Formula	Case	Method	Remark	Result
β-Si₃N₄(0001) (6.0 NH₂/nm², 6.0 NH/nm²)	W atom (in F5W; bonded to 5 F, and to N of the surface) of the adsorbed product of the step N-H* + WF6 → N-WF5* + HF, coverage 0.67 per nm²	r2SCAN+rVV10	the product may have lower forms	shortest bond length W-F 1.88 Å; longest bond length W-F 1.92 Å; bond length W-N (to the surface) 1.79 Å; height above the adsorbate-free surface's top heavy atom 1.7 Å
adsorbate-free Mo(110)	W atom (in F3W; bonded to 3 F, and to 2 Mo of the surface) of the adsorbed product of the step WF4* → WF3* + F* (earlier: WF6 dissociates at its bond to F, then the fragment gives F to the face), coverage 0.89 per nm²	r2SCAN+rVV10	the product may have lower forms	shortest bond length W-F 1.90 Å; longest bond length W-F 1.99 Å; shortest bond length W-Mo (to the surface) 2.55 Å; longest bond length W-Mo (to the surface) 2.58 Å; height above the adsorbate-free surface's top heavy atom 2.0 Å